Computed values

formula & symmetry & case & functional & remark & dissociative chemisorption energy of H₂ with fragments on neighbouring sites at the r²SCAN level [eV] \\
\hline
BaCuSeF & P4/nmm & (102) surface & r2SCAN & on (102), next to Cu and Se & 1.63 \\
(0001)-oriented Ba₉W₇O₂₇ surface & R3̄m & - & r2SCAN & on the first side of (0001), next to O & 1.33 \\
(011̄1)-oriented MgPt₂Al₂ surface & P3̄m1 & - & r2SCAN & on (01−11), next to Pt & -0.40 \\
(112)-oriented Sc₂Pt₂SnTe surface & P4̄m2 & - & r2SCAN & on (112), next to Pt, Sc and Sn & -1.21 \\
marcasite-type RuSb2 & Pnnm & (101) surface & r2SCAN & on (101), next to Ru & -0.69 \\
ZrAl2Si & Pmma & (001) surface & r2SCAN & on (001), next to Al & 0.03 \\
Sc4TeS2 & Cmcm & (130) surface & r2SCAN & on (130), next to Sc & -2.02 \\
(001)-oriented Cu₂PtSiSe₄ surface & I4̄2m & - & r2SCAN & on (001), next to Pt & -0.77 \\